{"formula": "ordered Si0.5Ge2.5P4", "sg": "Pm", "xc": "PET-OMAD-S (machine-learned potential)", "wavenumber of the lowest-lying optical phonon at the Brillouin zone centre (negative if imaginary) [cm^-1]": -152.5}
{"formula": "KRbPb2O3", "sg": "R-3m", "xc": "MACE-MPA-0 (machine-learned potential)", "wavenumber of the lowest-lying optical phonon at the Brillouin zone centre (negative if imaginary) [cm^-1]": -121.8}
{"formula": "Zn5S2SeTe2", "sg": "R3m", "xc": "MACE-MPA-0 (machine-learned potential)", "wavenumber of the lowest-lying optical phonon at the Brillouin zone centre (negative if imaginary) [cm^-1]": 29.50}
{"formula": "AuMn2Ni", "sg": "P4/mmm", "xc": "PET-OMat-S (machine-learned potential)", "wavenumber of the lowest-lying optical phonon at the Brillouin zone centre (negative if imaginary) [cm^-1]": 92.78}
{"formula": "ordered Ge0.75Sn0.25", "sg": "P-6m2", "xc": "LDA", "wavenumber of the lowest-lying optical phonon at the Brillouin zone centre (negative if imaginary) [cm^-1]": 38.86}
{"formula": "BaO6PbSnSr", "sg": "P3m1", "xc": "MACE-MPA-0 (machine-learned potential)", "wavenumber of the lowest-lying optical phonon at the Brillouin zone centre (negative if imaginary) [cm^-1]": -132.5}
{"formula": "GaAl5N6", "sg": "R3", "xc": "SevenNet-l3i5 (machine-learned potential)", "wavenumber of the lowest-lying optical phonon at the Brillouin zone centre (negative if imaginary) [cm^-1]": 197.7}
{"formula": "Cd2HgTe3", "sg": "I-4m2", "case": "under biaxial strain of -0.8% in the (001) plane", "xc": "PET-OMAD-S (machine-learned potential)", "wavenumber of the lowest-lying optical phonon at the Brillouin zone centre (negative if imaginary) [cm^-1]": 21.78}
{"formula": "Ca3O5Zn2", "sg": "R-3m", "xc": "MACE-MPA-0 (machine-learned potential)", "wavenumber of the lowest-lying optical phonon at the Brillouin zone centre (negative if imaginary) [cm^-1]": 68.53}
{"formula": "cubic SrTiO3", "sg": "Pm-3m", "case": "+1.5% biaxial strain in the (001) plane", "xc": "PBEsol", "wavenumber of the lowest-lying optical phonon at the Brillouin zone centre (negative if imaginary) [cm^-1]": -163.6, "average ε∞": 6.396, "experiment": "unstrained SrTiO3 (Pm-3m): electronic permittivity = 6.2 (from n squared)"}
{"formula": "ordered Sn0.25Si0.75", "sg": "R3m", "xc": "GFN1-xTB (tight binding)", "wavenumber of the lowest-lying optical phonon at the Brillouin zone centre (negative if imaginary) [cm^-1]": 57.35}
{"formula": "rock salt strontium telluride", "sg": "Fm-3m", "case": "under biaxial strain of +0.8% in the (001) plane", "xc": "MACE-MPA-0 (machine-learned potential)", "wavenumber of the lowest-lying optical phonon at the Brillouin zone centre (negative if imaginary) [cm^-1]": 103.0}